a free-standing (001) film of 6 cation layers cut from monoclinic (P21/c) ZrO2 (2×1 cell, bare, doped with 1 Sn for Zr per 54 Å² cell, dopants in the second cation layer) was studied in LDA on r2SCAN+rVV10 geometries (remark: the same calculation in r2SCAN+rVV10 missed its lab check), where its segregation energy from the film's middle (negative if favorable) equals 0.023 eV per Sn.